| Compound | Symmetry | Case | Method | Remark | Result |
|---|---|---|---|---|---|
| SnYZn$_{2}$N | P4/mmm | in the unit cell of Mg$_{2}$YSnN | DFT-PBEsol | - | ρλ product along [001] 45.56 10⁻¹⁶ Ω m² |
| CaScTaCu2 | I-4m2 | - | DFT (r2SCAN) | doubtful: two programs disagree under PBEsol | ρλ product along [001] 20.83 10⁻¹⁶ Ω m² |
| Ti$_{2}$Ge | P4/nmm | - | DFT (r2SCAN) | - | ρλ product along [001] 33.28 10⁻¹⁶ Ω m² |
| AlB2-type TaB2 | P6/mmm | - | DFT-PBEsol | - | ρλ product along [001] 5.515 10⁻¹⁶ Ω m² |
| ScBC | P6$_{3}$/mmc | - | DFT (r2SCAN) | - | ρλ product along [001] 16.78 10⁻¹⁶ Ω m² |
| Sn$_{2}$Ag | P6$_{3}$/mmc | - | DFT (r2SCAN) | - | ρλ product along [001] 9.032 10⁻¹⁶ Ω m² |
| In$_{2}$ZnLaCd | I4mm | - | DFT (r2SCAN) | - | ρλ product along [001] 43.60 10⁻¹⁶ Ω m² |
| ZnZrSc | P4/nmm | in the unit cell of ScZrAl | DFT-PBEsol | - | ρλ product along [001] 22.26 10⁻¹⁶ Ω m² |
| PtAl$_{2}$ | I4/mcm | - | DFT-PBEsol | - | ρλ product along [001] 12.29 10⁻¹⁶ Ω m² |
| InSn$_{2}$Au | I$\bar{4}$m2 | in the unit cell of AuAg$_{2}$In | DFT-PBEsol | - | ρλ product along [001] 6.797 10⁻¹⁶ Ω m² |
| Lu$_{2}$Y$_{2}$O | P4/mmm | - | DFT (r2SCAN) | - | ρλ product along [001] 13.13 10⁻¹⁶ Ω m² |
| Zr4AlSn | I422 | - | DFT (r2SCAN) | - | ρλ product along [001] 17.58 10⁻¹⁶ Ω m² |
| Zn$_{4}$Mg | I4/m | - | DFT-PBEsol | - | ρλ product along [001] 7.779 10⁻¹⁶ Ω m² |
| Cu2In2SnSb | P-4m2 | - | DFT (r2SCAN) | - | ρλ product along [001] 11.94 10⁻¹⁶ Ω m² |
| TaAs$_{2}$ | P4/nmm | - | DFT-PBEsol | - | ρλ product along [001] 29.36 10⁻¹⁶ Ω m² |
| RuHf$_{2}$ | P4/mmm | - | DFT-PBEsol | - | ρλ product along [001] 17.23 10⁻¹⁶ Ω m² |
| Au$_{3}$PtCa$_{2}$ | R$\bar{3}$m | - | DFT (r2SCAN) | - | ρλ product along [001] 20.35 10⁻¹⁶ Ω m² |
| Ti$_{3}$Ta$_{2}$Zr | P4/mmm | - | DFT (r2SCAN) | - | ρλ product along [001] 10.71 10⁻¹⁶ Ω m² |
| YZnCa$_{2}$ | P4mm | - | DFT-PBEsol | doubtful | ρλ product along [001] 18.66 10⁻¹⁶ Ω m² |
| Zn$_{2}$Mg$_{2}$Sr | I4/mmm | - | DFT (r2SCAN) | - | ρλ product along [001] 10.81 10⁻¹⁶ Ω m² |
| Cu$_{2}$SrGeP | I4mm | in the unit cell of SrPd$_{2}$GeP | DFT-PBEsol | - | ρλ product along [001] 19.73 10⁻¹⁶ Ω m² |
| AlGa$_{2}$As$_{3}$ | P$\bar{3}$m1 | in the unit cell of In$_{2}$AlAs$_{3}$ | DFT (r2SCAN) | - | ρλ product along [001] 10.33 10⁻¹⁶ Ω m² |
| RuV$_{2}$ | P$\bar{3}$m1 | in the unit cell of Ta$_{2}$Ru | DFT (r2SCAN) | - | ρλ product along [001] 14.91 10⁻¹⁶ Ω m² |
| In$_{2}$Cu$_{3}$ | P$\bar{3}$m1 | - | DFT-PBEsol | - | ρλ product along [001] 13.88 10⁻¹⁶ Ω m² |
| Zn$_{3}$AuCd$_{2}$ | R$\bar{3}$m | - | DFT-PBEsol | - | ρλ product along [001] 16.60 10⁻¹⁶ Ω m² |
| Nb2C | P-3m1 | - | DFT-PBEsol | - | ρλ product along [001] 19.56 10⁻¹⁶ Ω m² |
| IrPdLaGe$_{2}$ | I$\bar{4}$m2 | - | DFT (r2SCAN) | - | ρλ product along [001] 15.59 10⁻¹⁶ Ω m² |
| InSr$_{3}$O | Pm$\bar{3}$m | under biaxial strain of +2% in the (001) plane, other dimensions fixed | DFT (r2SCAN) | - | ρλ product along [001] 19.49 10⁻¹⁶ Ω m²; E$_{strain}$ 5.658 meV per atom; average of the two in-plane principal stresses (tension taken as positive) 1.559 GPa |
| Cu$_{5}$Ag | P4/mmm | - | DFT (r2SCAN) | - | ρλ product along [001] 7.839 10⁻¹⁶ Ω m² |
| MgNiGe | P4/nmm | in the unit cell of NiAlGe | DFT-PBEsol | - | ρλ product along [001] 12.57 10⁻¹⁶ Ω m² |
| ZnAgBaAs$_{2}$ | I$\bar{4}$m2 | in the unit cell of BaCuZnAs$_{2}$ | DFT (r2SCAN) | - | ρλ product along [001] 19.94 10⁻¹⁶ Ω m² |
| Al$_{3}$Ru$_{2}$ | I4/mmm | - | BEEF-vdW | - | ρλ product along [001] 32.21 10⁻¹⁶ Ω m² |